First-principles data

Task: estimate the r²SCAN result for the (11-20) surface of trigonal Sc3AgGa2 [P-3m1].
Answer: specific surface energy 1.3 J/m2

Task: estimate the r²SCAN result for cubic YTh31 [Pm-3m].
Answer: average volume per atom 32 A^3/atom

Q: What does r2SCAN+rVV10 give for monazite-type PbSeO4?
A: The modulus of rigidity (G) is 25 GPa and the elastic modulus (E) is 67 GPa.

Task: estimate the a learned potential, on slabs that it relaxed and DFT didn't result for YZr3N [Pmn21].
Answer: area-weighted surface energy of the Wulff shape (MLIP-relaxed slabs, no DFT relaxation) 1.80 J/m2, percentage area of the dominant form in the equilibrium habit, from slabs optimised with a machine-learned interatomic potential and not DFT 32 %, Wulff shape flatness (MLIP-relaxed slabs, no DFT relaxation) 1.172, equilibrium crystal shape (ECS) elongation from MLFF-relaxed slabs without DFT relaxation 1.05 and equilibrium morphology sphericity (slabs optimised by ML potential, not by DFT) 0.95

Task: estimate the r²SCAN result for tetragonal Mg2Ir5BeB2 [P4/mbm].
Answer: formation enthalpy -0.6 eV per atom

Q: What does HSE give for SrGaN [P4/nmm]?
A: The calculated band gap is 0.0 eV.

Task: estimate the RPBE result for the (112) surface of ZrTa2B4 [Immm].
Answer: energy of hydrogen adsorption with the revised Perdew–Burke–Ernzerhof (RPBE) functional -0.66 eV, RPBE adsorption energy of OH -1.26 eV and H adsorption energy minus OH adsorption energy (RPBE) 0.60 eV

Q: What does r²SCAN give for the (1 1 1) surface of cubic ErTl7 [Fm-3m] (remark: on the ErTl3 side of (111), N next to Er, H to Er and Tl)?
A: The r2SCAN activation energy for dissociation of adsorbed NH3 is 1.38 eV, the r2SCAN E_act for surface dissociation of NH3 (gas-phase initial state) is 0.36 eV and the NH3 dissociation TS energy (r2SCAN) is 0.356 eV.

Task: estimate the r²SCAN result for Y3Co4 [Immm].
Answer: bulk elastic modulus 85 GPa

Q: What does r2SCAN+rVV10 give for the (0001) surface of rhombohedral SrIr [R-3m]?
A: The specific surface energy is 0.3 J/m2.

Task: estimate the r2SCAN+U result for monoclinic NbVO4 [P21/c].
Answer: average volume per atom 11 A^3/atom

Q: What does r²SCAN give for the (0 1 0) surface of perovskite SrBiO3?
A: The specific surface energy is 0.7 J/m2.

Task: estimate the r2SCAN+rVV10 result for hexagonal Gd2Ni3Si [P63/mmc] (remark: the magnetic order is undecided).
Answer: largest site-resolved magnetic moment 7.07 μB, μ0M 0.00 T, unsigned degree of spin polarisation at EF 0.00 % and energy by which FM order is favored over the best competing order -4 meV per magnetic atom

Q: What does r²SCAN give for Pd6Se [Pnma]?
A: The theoretical density is 10.68 g cm⁻³, the ΔE vs. competing phases is 81 meV per atom, the cohesive energy per atom is 3.92 eV per atom and the D(EF) is 0.67 per eV per atom.

Q: What does r²SCAN give for rhombohedral AuScS2 [R-3m]?
A: The formation enthalpy is -1.4 eV per atom.

Q: What does r2SCAN+rVV10 give for NaCaMgAlSi4O12 [C2]?
A: The bulk elastic modulus is 133 GPa.

Task: estimate the r²SCAN result for Cu7Ag3 [P4/mmm].
Answer: formation enthalpy 0.1 eV per atom

Task: estimate the r2SCAN with independent particles and HSE06's gap, where absorption reaches 1 per μm result for Nd2PdO4 [Cmce] (gap: HSE06, wavelength: 589, thickness: 500) (remark: by direct transitions alone, 0.81 eV above the indirect gap).
Answer: photon energy at α = 1 × 10⁴ cm⁻¹ 2.34 eV

Q: What does r2SCAN+rVV10 give for orthorhombic Eu2Te5 [Cmcm]?
A: The elongation of the crystal's equilibrium form is 1.01, the degree of flatness of the equilibrium particle shape is 2.79, the proportion of the equilibrium particle surface occupied by the dominant facet type is 56 %, the average surface energy γ_avg of the Wulff particle is 0.34 J/m2, the energy of formation of a 5 nm nanocrystal is -1.027 eV per atom and the particle sphericity from the Wulff construction is 0.77.

Q: What does RPBE give for tetragonal ordered Hf0.8Zr0.2N [I4/m]?
A: The energy of nitrogen adsorption with the revised Perdew–Burke–Ernzerhof (RPBE) functional is 0.31 eV.

Q: What does r²SCAN give for Co2Cu3 [R-3m]?
A: The bulk elastic modulus is 177 GPa.

Q: What does HSE06+D3 give for GeW7S16 [P-6m2]?
A: The theoretical density is 7.55 g cm⁻³ and the ΔE vs. competing phases is 171 meV per atom.

Task: estimate the r²SCAN result for monoclinic TaNbSe3 [P21/m].
Answer: total magnetic moment per atom 0.0 μ_B/atom

Task: estimate the r²SCAN result for rhombohedral Zr2FeNiSb2 [R3m].
Answer: modulus of rigidity (G) 81 GPa and elastic modulus (E) 204 GPa

Q: What does r²SCAN give for TaNb4Ni4P4 [I4/m]?
A: The theoretical density is 8.76 g cm⁻³, the ΔE vs. competing phases is -9 meV per atom, the cohesive energy per atom is 5.98 eV per atom and the D(EF) is 0.40 per eV per atom.

Task: estimate the r2SCAN+rVV10 result for rhombohedral Ba2Mg7 [R-3m].
Answer: modulus of rigidity (G) 15 GPa and elastic modulus (E) 39 GPa

Task: estimate the r²SCAN result for tetragonal MgTi2Si2 [P4/mbm].
Answer: modulus of rigidity (G) 71.3 GPa and elastic modulus (E) 178 GPa

Task: estimate the r²SCAN result for ScHfGe4 [Amm2].
Answer: bulk elastic modulus 101 GPa

Task: estimate the r²SCAN result for orthorhombic TbRhGe [Pnma].
Answer: modulus of rigidity (G) 57 GPa and elastic modulus (E) 148 GPa

Task: estimate the r2SCAN, from the Fermi surface result for CaCu5-type YCu5.
Answer: average Drude plasma frequency 5.91 eV

Q: What does r2SCAN with spin-orbit coupling, ΔSCF give for orthorhombic Ca2Al2O5 [Ima2] (ion: Pb2+)?
A: The Pb(II) luminescence Stokes shift is 1.34 eV.

Q: What does DD-RSH-CAM with spin-orbit coupling give for CuCdGaS3 [I-42d]?
A: The calculated lowest direct band-to-band transition energy minus band gap in DD-RSH-CAM is 0.00 eV.